DFT results

Crystal & System & Theory & Remark & ΔH_298 with respect to the isolated reactants [kJ/mol] \\
\hline
product complex of the gas-phase ligand exchange Mo(CH2CHCH2)Cp(CO)2 + Si2H6 → MoHCp(CO)2 + CH2CHCH2SiH2SiH3 & S = 0 & PW6B95-D3(BJ)//ωB97X-D3(BJ) & not checked against measurements & 0.5 \\
reactant complex of the gas-phase ligand exchange Ni(CH2CHCH2)Cp + Al(CH3)3 → Ni(CH3)Cp + Al(CH2CHCH2)(CH3)2 & S = 0 & PBE0-D3(BJ)//ωB97X-D3(BJ) & not checked against measurements & -26.6 \\